DFT (r2SCAN) gives rock-salt CdS in Fm-3m (+1% biaxial strain in the (001) plane) an energy difference ΔE with respect to the unstrained lattice of 1.508 meV/atom and a mean in-plane stress (negative in compression) of 1.394 GPa.